DFT results

With B3LYP-D4/C-PCM, we obtain for the second transition state in the aqueous oxidation of the Si-H bond of SiH2(GeH3)-H (a cluster model of SiGe) by H2O2 (3 further explicit waters, etchant at 1 mol/L, multistep oxidation; at this point: H-O forms, Si-H breaks and O-O breaks) an internuclear distance of the scissile Si–H bond to the leaving group of 1.547 Å and a magnitude of the imaginary frequency ν‡ of 566 cm⁻¹. With B3LYP-D4/C-PCM, we obtain for the first transition state in the aqueous cleavage of the Si-H bond of SiH3-H by F⁻ (3 further explicit waters, etchant at 1 mol/L, associative path; at this point: Si-F forms) an internuclear distance of the scissile Si–H bond to the leaving group of 1.480 Å, a magnitude of the imaginary frequency ν‡ of 76 cm⁻¹, a r(Si–F, forming) of 2.373 Å and an entering group–reaction centre–leaving group angle of 78 degrees. With B3LYP-D4/C-PCM, we obtain for the first transition state in the aqueous cleavage of the Si-H bond of Si(SiH3)3-H (a cluster model of silicon) by HF2⁻ (3 further explicit waters, etchant at 1 mol/L, associative path; at this point: Si-F forms and 2 H transfers) an internuclear distance of the scissile Si–H bond to the leaving group of 1.487 Å, a magnitude of the imaginary frequency ν‡ of 139 cm⁻¹, a r(Si–F, forming) of 2.110 Å and an entering group–reaction centre–leaving group angle of 81 degrees. Calculations on the transition state in the aqueous oxidation of the Si-H bond of SiH3-H by peracetic acid (3 further explicit waters, etchant at 1 mol/L, one-step oxidation; at this point: Si-O forms, H-O forms, Si-H breaks, O-O breaks and H transfer) with B3LYP-D4/C-PCM yield an internuclear distance of the scissile Si–H bond to the leaving group of 1.587 Å, a magnitude of the imaginary frequency ν‡ of 573 cm⁻¹, a r(Si–O, forming) of 1.781 Å and an entering group–reaction centre–leaving group angle of 65 degrees. With ωB97X-D3(BJ), we obtain for the reactant complex of the gas-phase oxidative addition Ir(EtCp) + SiH2Cl2 → IrH(SiHCl2)(EtCp) (triplet) a r(Si–H) of the scissile bond of 1.48 Å, a Si–H Mayer BO (bond cleaved in the reaction) of 0.90, an Ir–Si separation for the bond created by the reaction of 2.54 Å, an Ir-Si Mayer bond order (bond formed by the reaction) of 0.57, an Ir–H separation for the bond created by the reaction of 2.91 Å and an Ir-H Mayer bond order (bond formed by the reaction) of 0.03. Calculations on the third transition state in the aqueous cleavage of the Si-H bond of Si(OSiH3)3-H (a cluster model of silicon's native oxide) by OH⁻ (3 further explicit waters, etchant at 1 mol/L, associative path; at this point: 2 H transfers) with B3LYP-D4/C-PCM yield an internuclear distance of the scissile Si–H bond to the leaving group of 4.338 Å and a magnitude of the imaginary frequency ν‡ of 1314 cm⁻¹. Calculations on gaseous SiH2(OEt)⁻ (singlet, anion of: ethoxodihydridosilicon) with ωB97X-D3(BJ) yield a distance from central Si to ligand H of 1.558 Å, a Si–O distance of 1.748 Å, a H–Si–H angle of 92 degrees and a H–Si–O angle of 98 degrees. With ωB97X-D3(BJ), we obtain for the transition state for the gas-phase protolysis reaction SiH2Cl2 + CH3OH → SiHCl2OCH3 + H2 (singlet pathway) a length of the Si-H bond being cleaved of 1.72 Å, a Mayer bond order for the Si-H bond being cleaved of 0.58, a length of the H-O bond being cleaved of 1.13 Å, a Mayer bond order for the H-O bond being cleaved of 0.51, a length of the developing silicon–oxygen bond of 1.79 Å and a BO_Mayer(Si–O) of the forming bond of 0.76. Calculations on the first transition state in the aqueous oxidation of the Si-H bond of SiH2F-H by peracetic acid (3 further explicit waters, etchant at 1 mol/L, multistep oxidation; at this point: Si-O forms and H transfer) with B3LYP-D4/C-PCM yield an internuclear distance of the scissile Si–H bond to the leaving group of 1.479 Å, a magnitude of the imaginary frequency ν‡ of 444 cm⁻¹, a r(Si–O, forming) of 2.163 Å and an entering group–reaction centre–leaving group angle of 77 degrees. With PBE0-D3(BJ), we obtain for gaseous SiH2(NEt2)2 an interatomic distance between the central silicon atom and the hydrogen atom of the ligand of 1.490 Å, an interatomic distance between the central silicon atom and the nitrogen atom of the ligand of 1.713 Å, an intrinsic atomic orbital charge on the central Si of 1.03 e and a q_Bader(Si), central atom of 2.95 e. Calculations on the intermediate in the aqueous oxidation of the Si-H bond of Si(SiH3)3-H (a cluster model of silicon) by ClO⁻ (3 further explicit waters, etchant at 1 mol/L, multistep oxidation; at this point: adduct) with B3LYP-D4/C-PCM yield an internuclear distance of the scissile Si–H bond to the leaving group of 1.496 Å, an interatomic distance between Si and O in the new bond of 1.930 Å and an angle of the new bond relative to the bond to the leaving group of 90 degrees. Calculations on gaseous SiH2(NSi2H6)⁺ (singlet, cation of: (disilylamido)dihydridosilicon) with ωB97X-D3(BJ) yield a distance from central Si to ligand H of 1.468 Å, a distance from central Si to ligand N of 1.630 Å, a H-Si-H angle (at the central atom) of 121 degrees and a H-Si-N angle (at the central atom) of 120 degrees.